otherwise H-saturated Si(001)(2×1), reaction PHC(CH3)3* → PH2* + CH2C(CH3)2(g) (β-hydride elimination; the group's β H atom goes to the P atom that bore the alkyl) at the two atoms of one dimer (Si-PHC(CH3)3 and Si-H), 2.36 nm² cell by r2SCAN+rVV10 (remark: a structure isn't fully relaxed) -> zero-point correction to the activation barrier -0.18 eV
α-cristobalite SiO2(101) with 4.9 single silanols per nm², reaction O-BiCl2* + Sb(SiMe3)3 → O-BiCl(Sb(SiMe3)2)* + SiMe3Cl (ligand swap with a co-reactant; following O-H* + BiCl3 → O-BiCl2* + HCl; the grafted Bi is bonded to one O of the surface), 1.63 nm² cell by r2SCAN+rVV10 -> zero-point correction to the activation barrier (from the adsorbed state) 0.00 eV, zero-point correction to the transition-state energy (relative to the separated reactants) 0.01 eV, zero-point correction to the adsorption energy before reaction 0.01 eV, zero-point correction to the reaction energy (from the separated reactants to the separated products) -0.01 eV